DFT results

crystal	symmetry	method	shear modulus [GPa]	Young's modulus [GPa]
Nd3MgRu2	#123	GGA-PBE	21	56
Nb3Ni9Al4	#221	GGA-PBE	55.4	150
Mg2PdPtTe2	P-4m2	r2SCAN meta-GGA	26	72
lithium scandium bromide	#12	r2SCAN meta-GGA	12	29
WOs2Be	Fm-3m	r2SCAN meta-GGA	149	387
NbCoB	#189	r2SCAN meta-GGA	164	407
NaAgBr2	#166	GGA-PBE	8.1	22
MgThSe3	#62	r2SCAN+rVV10	32	82
cobalt oxyhydroxide	#8	r2SCAN+U	128	314
TbGa2	P6/mmm	r2SCAN meta-GGA	64.1	153
LaGeAsO6	#149	r2SCAN meta-GGA	71	187
scheelite-type rubidium perrhenate	-	r2SCAN+rVV10	12	30